Computed values

Crystal, Symmetry, Case, Theory, Result
YCd4PO4, P4/mmm, "(001) biaxial strain, ε = +1.6%", r2SCAN, "E_strain 5.824 meV atom⁻¹; average in-plane normal stress (+ tensile, − compressive) 3.438 GPa"
ordered Sn0.25Si0.75, P-4m2, under +1.8% shear between [100] and [001], GFN1-xTB (tight binding), E_strain 0.945 meV atom⁻¹; shearing stress 0.694 GPa